{"formula": "amorphous In-Zn-O with In:Zn = 1:2", "case": "O atom (of a hydroxyl; neighbours Zn at 1.93 Å (which has 4 O), Zn at 2.00 Å (5 O); H at 0.962 Å; 0.96 Å from the defect) at interstitial H (charge -1; as a hydroxyl; nearest metals Zn at 2.4 Å, Zn at 2.5 Å, In at 2.9 Å, Zn at 3.0 Å and In at 3.1 Å)", "xc": "r2SCAN ΔSCF", "remark": "a learned potential made the glass; it may ionize in a larger cell; metals trap two of the electrons, and in HSE06 such forms are almost never as stable as charge +1; includes a lasting rearrangement of the glass; without the cell's charged background, about 0.2 eV higher per unit of positive charge", "ΔEB(O 1s) with respect to the pristine-film O average [eV]": 1.38}